Computed values

Q: What does DFT (PBE) give for In2BPSb2 in Imm2 (remark: doubtful)?
A: The density of states within about 0.2 eV of the Fermi level is 0.145 states/eV per atom.

Task: estimate the DFT (PBEsol) result for In<sub>2</sub>GaAlS<sub>6</sub> in R3 (ordered, space group R3, 50% unlike pairs).
Answer: energy relative to the R3 order with 25% unlike pairs 10.60 meV/atom

Q: What does DFT (PBE) give for CaSO4 in Pmn21?
A: The calculated band gap is 5.74 eV.

Task: estimate the rev-vdW-DF2 result for VReS2Te2 in P-6m2.
Answer: volume 20.2 Å³/atom

Task: estimate the DFT (PBE) result for RbScO2 in P63/mmc (-3% biaxial strain in the (0001) plane).
Answer: hole mass (harmonic mean over directions) 1.241 m_e, energy relative to the unstrained cell 23.61 meV/atom and mean in-plane stress, positive in tension -8.603 GPa

Task: estimate the PET-OMat-S (machine-learned potential) result for Fe<sub>3</sub>PtNi<sub>2</sub> in C2/m.
Answer: shear modulus (Hill average) 86.40 GPa and Young's modulus (Hill average) 221.5 GPa

Q: What does PBE+D3(BJ) give for ZnGaAlO4 in Imma (remark: doubtful)?
A: The hole mass (harmonic mean over directions) is 1.633 m_e.

Q: What does r2SCAN+D3(BJ) give for orthorhombic ReMo2TaS8 in Pmm2, No. 25 (biaxially strained by -1% in the (010) plane)?
A: The longest distance from S to its first shell of neighbours is 2.438 Å and the strain normal to the (010) plane is 0.406 %.